Calculated properties

According to r2SCAN, Al2CrS4 (space group I-4) has a first moment of the normalized aluminum partial phonon density of states of 330 cm^-1, a first moment of the normalized chromium partial phonon density of states of 164 cm^-1 and a first moment of the normalized sulfur partial phonon density of states of 253 cm^-1.
At the r2SCAN level, Ca2HfSnN4 (space group P2/m, #10) shows an average second-order on-site IFC of Ca atoms of 150 N/m, an average second-order on-site IFC of Hf atoms of 243 N/m, an average second-order on-site IFC of Sn atoms of 239 N/m and an average second-order on-site IFC of N atoms of 177 N/m.
At the r2SCAN+rVV10 and r2SCAN level, KLaSiSe4 (space group P2_1, #4) (remark: signs depend on the cell's orientation) shows a piezoelectric constant e14 of 0.00 C/m², a piezoelectric constant e16 of -0.02 C/m², a piezoelectric constant e21 of 0.15 C/m², a piezoelectric constant e22 of 0.75 C/m², a piezoelectric constant e23 of -0.06 C/m² and a piezoelectric constant e25 of -0.02 C/m².
At the r2SCAN+rVV10 level, NaSnP (space group P6_3mc, #186) (at a temperature of 600 K) shows a size of cubic forces relative to harmonic forces in per cent for classical thermal motion of 29, a percentage of the inverse lifetime of heat-carrying phonons due to four-phonon collisions of 26 and a Wigner coherence term as a percentage of total κ_L of 6.
At the r2SCAN + SOC level, wurtzite-stannite Cu2ZnGeS4 (remark: The undoped crystal's own electrons and holes change the coefficient by 10 μV/K or more up to 10¹⁸ per cm³ at 900 K, and the second set's often at heavier doping and lower temperature too. Those values hang on the gap, and on giving electrons and holes the same relaxation time. r2SCAN usually makes a gap too narrow. HSE06 gives these bands a gap of 1.77 eV) shows an undoped thermopower at 600 K with ∇T along a of -343 uV/K, an undoped thermopower at 900 K with ∇T along a of -269 uV/K, a thermopower S (undoped, b direction, 600 K) of -642 uV/K, a thermopower S (undoped, b direction, 900 K) of -398 uV/K, an undoped thermopower at 600 K with ∇T along c of -613 uV/K and an undoped thermopower at 900 K with ∇T along c of -369 uV/K.
At the r2SCAN level, Y3ScO6 (space group Cmc21) (at 300 K) shows a lattice heat conductivity of 4.7 W/(m·K), an isotopically pure κ_ph of 4.7 W/(m·K), a κ_L at 100 nm grain size of 3.2 W/(m·K), a lattice thermal diffusivity of 1.9 mm²/s, a volumetric heat capacity at constant volume of 2.45 MJ/(m³ K) and a heat-capacity-weighted anharmonic phonon linewidth as a percentage of frequency of 2.2.
At the r2SCAN+rVV10 level, Ba4TeSe3 (space group Pmmm, #47) shows a mass-specific isochoric heat capacity at 298 K of 0.214 J/g·K.
According to r2SCAN, BaTh(PO4)2 (space group C2/c, #15) (at a temperature of 600 K) has a lattice heat conductivity of 0.94 W/(m·K), an isotopically pure κ_ph of 0.95 W/(m·K), a κ_L at 100 nm grain size of 0.90 W/(m·K), a lattice thermal diffusivity of 0.35 mm²/s, a volumetric heat capacity at constant volume of 2.67 MJ/(m³ K) and a heat-capacity-weighted anharmonic phonon linewidth as a percentage of frequency of 5.8.